r2SCAN run on Sr2AuN (space group Cmcm), dilute Hf solute (remark: it replaces Sr) finished: dissolution enthalpy under solute-saturated conditions = 0.07 eV, ΔV on adding the solute = -12.0 Å³ per solute atom
r2SCAN+rVV10 run on AgNH3Br (100) (space group P21/m), terminated by Br over 2 H, from the bulk band edges finished: electron affinity (EA) = 4.30 eV
r2SCAN with HSE06 band edges run on zinc-blende ZnSe (space group F-43m), cobalt atom occupying a zinc lattice site (remark: further charges may be stable) finished: 0–0 transition energy for hole capture starting from charge state -1 = 2.21 eV, Franck-Condon shift d_FC for capture of a hole by a center of charge -1 = 0.21 eV, mean phonon energy E_ph for capture of a hole by the -1 charge state = 21 meV, lower bound on the Huang–Rhys factor S for hole capture in charge state -1 = 10.1, crossing-point barrier for nonradiative multiphonon hole capture by the center in charge state -1 = 4.69 eV, vertical emission energy for radiative hole capture by the -1 state = 2.00 eV
HSE06 run on Al2CuAgTe4 (102) (space group I-4), terminated by AgCuAl2Te3 over Te, from the bulk band edges finished: ionization energy = 5.55 eV
r2SCAN+rVV10 with HSE06 band edges run on Rb2GeS3 (space group C2/m), P on S's site, site 4g at 0 0.26 0 finished: PL FWHM (300 K, hole capture, initial charge -1) = 0.44 eV
r2SCAN run on ZrNiGe (space group Pnma), (001) surface, ending in Ni over Ge finished: WF = 4.40 eV
r2SCAN run on Sc2Rh5AlB2 (space group P4/mbm), (100) surface, ending in Sc over Rh and, on the other side, ending in B over Rh finished: surface energy γ̄ (mean of top and bottom surfaces) = 2.45 J/m^2, mean direction-averaged surface stress (tensile positive) = 1.5 N/m
r2SCAN with HSE06 band edges run on BaTeO3 (space group P21/m), antimony atom occupying a tellurium lattice site, in the growth regime where the defect forms most readily (remark: further charges may be stable) finished: defect formation enthalpy with the Fermi energy at midgap = 1.12 eV
r2SCAN run on K2OHBr (001) (space group P21/m), terminated by K over Br finished: perpendicular relaxation of the outermost potassium atoms away from the slab's central plane = -0.14 angstrom
r2SCAN run on sinoite (Si2N2O), phosphorus atom occupying a silicon lattice site paired with a hydrogen interstitial finished: charge-state transition level (0/−2) referenced to the VBM = 4.54 eV
r2SCAN with HSE06 band edges run on diamond-cubic Ge (space group Fd-3m), Mo on Ge's site (remark: further charges may be stable) finished: number of unpaired spins in charge state 0 = 2
r2SCAN with HSE06 band edges run on columbite-type V2MgO6, silicon atom occupying a vanadium lattice site (remark: further charges may be stable) finished: ZPL of the conduction-band-to-defect transition (initial charge state 0) = 2.18 eV, reorganization energy for electron capture by the q = 0 defect = 0.95 eV, mean phonon energy ħω for electron capture at q = 0 = 62 meV, lower bound to the Huang-Rhys S factor for electron capture at a centre in charge state 0 = 15.4, classical electron capture barrier for charge state 0 = 0.40 eV, PL peak position for radiative electron capture by the 0 charge state = 1.23 eV
r2SCAN with HSE06 band edges run on CdMg2S3 (space group Fdd2), magnesium vacancy, 8a site at x = 0, y = 0, z = 0, growth conditions giving the lowest defect formation energy (remark: further charges may be stable) finished: formation energy in the -2 charge state with the Fermi level at the valence band maximum = 6.01 eV
HSE06 run on Ag0.1Cu0.9GaTe2 (space group I-42d), random mixed crystal finished: computed band gap including spin-orbit coupling = 1.18 eV, computed bowing constant of the band gap = 0.27 eV
HSE06 run on Zn3CdO4 (space group Pmn21), cadmium interstitial (remark: further charges may be stable) finished: charge-state transition level (+2/+1) referenced to the VBM = 1.89 eV, charge-state transition level (+2/+1) under the CBM = 0.09 eV, charge-state transition level (+1/0) referenced to the VBM = 1.96 eV, charge-state transition level (+1/0) under the CBM = 0.02 eV
r2SCAN run on Ni3Ge0.5Fe0.5 (space group Pm-3m), random alloy finished: average sphere-integrated spin moment magnitude per Ni atom = 0.57 μ_B, average sphere-integrated spin moment magnitude per Fe atom = 3.23 μ_B
r2SCAN run on YFe4P12 (space group Im-3), (100) surface, ending in 4 P over 4 Fe finished: WF = 4.90 eV
HSE06 run on CuAu-I ordered GaInAs2, silicon atom occupying a gallium lattice site paired with a gallium vacancy, ordered alloy (remark: Si_Ga–v_Ga can rearrange into a lower defect; shallow levels aren't counted) finished: highest stable charge state q_max = -1 e
HSE06 run on SmOBr (space group P4/nmm) (remark: 4f levels left out) finished: computed energy band gap of an isolated layer = 6.04 eV
r2SCAN with HSE06 band edges run on zircon-type YAsO4 (space group I41/amd), magnesium atom occupying an yttrium lattice site (remark: further charges may be stable) finished: charge-state transition level (0/−1) referenced to the VBM = 1.50 eV, charge-state transition level (0/−1) under the CBM = 4.61 eV
r2SCAN with HSE06 band edges run on RbZr2(PO4)3 (space group R-3c), Al on Zr's site (remark: further charges may be stable) finished: emission bandwidth at 300 K for electron capture by a center of charge 0 = 0.90 eV
HSE06 run on Ba2Ir0.467Sn0.533O4 (space group I4/mmm), random mixed crystal finished: computed VBM–CBM gap = 1.28 eV
PBE0 run on cubic Sc2O3, silicon atom occupying a scandium lattice site paired with a silicon atom occupying a scandium lattice site (remark: some electrons of Si_Sc–Si_Sc(-4) may be the host's own) finished: charge-state transition level (−2/−4) referenced to the VBM = 5.76 eV
r2SCAN run on Ag2VO6P (201) (space group C2/m), terminated by 2 Ag over O finished: surface formation energy = 0.30 J/m^2